| formula | space group | case | method | vacancy formation energy of the most electronegative element [eV] | net moment change per monovacancy (ΔM_vac) [μ_B] |
|---|---|---|---|---|---|
| Zn₂SnO₄ | No. 91 | neutral oxygen monovacancy (VO) | hybrid DFT (HSE06) | 4.16 | 0.00 |
| TaNb5C4 | C2/m | neutral C vacancy | DFT (r2SCAN) | 1.58 | 0.00 |
| wolframite-type ScNbO₄ | No. 13 | neutral oxygen monovacancy (VO) | hybrid DFT (HSE06) | 5.94 | 0.00 |
| ScC | Pnma | neutral C vacancy | DFT (r2SCAN) | 1.75 | 0.00 |
| Hf₃N | No. 167 | neutral nitrogen monovacancy (VN) | DFT (r2SCAN) | 3.91 | 0.00 |
| Ti4GeSi3 | P21/m | neutral Ge vacancy | DFT (r2SCAN) | 2.54 | 1.2 |
| Hf₃Co | No. 63 | neutral cobalt monovacancy (VCo) | DFT (r2SCAN) | 1.47 | 2.09 |